formula  space group  case  functional  remark  result  experimental value
Sc4Ag4Te7Se  R3m, no. 160  -  HSE  -  calculated minimum direct energy gap 1.191 eV  -
Cd2InTaO6  R3  -  HSE  -  formation energy per atom -1.89 eV per atom  -
NbWAl10  P312  -  PET-OMat-S (machine-learned potential)  -  bulk modulus B 110 GPa  -
Ni3Cd  Pmm2, no. 25  -  GGA-PBEsol  -  μ_orb of the most magnetic element 0.032 μ_B  -
niobium arsenide (NbAs)  I41md, no. 109  -1.5% uniaxial strain along [110]  r²SCAN  -  strain averaged over the two transverse directions 0.375 %  -
potassium tantalate (KTaO3)  Pm-3m, no. 221  -  GGA-PBEsol  -  effective mass of electrons 0.38 m_e  electron mass = 0.8 m_e (perovskite, density-of-states, Seebeck coefficient)
SiGeS4  P-3m1, no. 164  -  HSE  -  calculated minimum direct energy gap 1.841 eV  -
InAl6BN8  P3m1, no. 156  -  GGA-PBEsol  -  volume 10.5 Å³ per atom  -
In2AlPAs2  Pm, no. 6  +2% uniaxial strain along [001], other dimensions held  GGA-PBEsol  -  calculated minimum direct energy gap 0.227 eV  -
OsS2Cl12  C2/m, no. 12  -  rVV10  without LO-TO splitting  maximum zone-center phonon frequency (no LO-TO splitting) 407 cm-1  -
Sr2ScAuO6  Fm-3m  at 9 GPa  HSE06+BSE  -  ground-state direct-exciton binding energy 0.887 eV; index of refraction at 589 nm (excitons included) 2.377  -
LaIrFeB2  I-4m2, no. 119  -  MACE-MPA-0 (machine-learned potential)  without LO-TO splitting  maximum zone-center phonon frequency (no LO-TO splitting) 627 cm-1  -
In3AlP2Sb2  P3m1, no. 156  -1% biaxial strain in the (10-10) plane  r²SCAN  -  reflectivity at 589 nm 35.44 %; optical constant n at 589 nm 3.892; optical extinction coefficient at a wavelength of 589 nm 0.426; optical constant n at 193 nm 1.135; optical extinction coefficient at a wavelength of 193 nm 2.370  -
Pb2ZrO2Se2  I4/mmm  -  DFT-LDA  -  min. optical phonon freq. at Γ (imag. as negative) 37.41 cm-1; average ε∞ 13.65; n_avg (long-wavelength limit, mean over directions) 3.695  -
VNb3Mo3Al  R3, no. 146  -  RPA@r²SCAN  -  formation energy per atom -0.13 eV per atom  -
Ca2Ti2O5  P4/mmm, no. 123  -  HSE  -  formation energy per atom -2.97 eV per atom  -
HfTiCu  P4/nmm  -  HSE  -  calculated energy band gap 0.00 eV  -
SrHfSb2O8  P-3m1, no. 164  -  MACE-MPA-0 (machine-learned potential)  -  min. optical phonon freq. at Γ (imag. as negative) -125.2 cm-1  -
PbClI  P4/nmm, no. 129  -  rev-vdW-DF2  -  arithmetic mean of the Voigt and Reuss shear moduli 9.69 GPa; VRH Young's modulus 26.69 GPa; νH 0.377  -
UNi2B2C  I4/mmm  -  PBEsol+SOC  -  N(E) within ~0.4 eV of EF 0.984 states/eV per atom; maximum atom-resolved spin moment 0.792 μ_B; maximum magnitude of the site-projected orbital moment 1.027 μ_B  -
Cr4NiGaS8  F-43m, no. 216  -  vdW-DF  doubtful: it includes the strain energy of another functional's geometry  formation energy per atom -0.82 eV per atom  -
HfPd2Al  P63/mmc, no. 194  -  r²SCAN  -  formation energy per atom -0.86 eV per atom  -
Au7Pb  Fm-3m, no. 225  -  PET-OMat-S (machine-learned potential)  -  polycrystalline longitudinal sound velocity 2.503 km s⁻¹; polycrystalline transverse sound velocity 0.325 km s⁻¹; ΘD (elastic) 41.33 K  -
AgScSe2  P3m1, no. 156  -  HSE  -  effective mass of electrons 0.78 m_e  -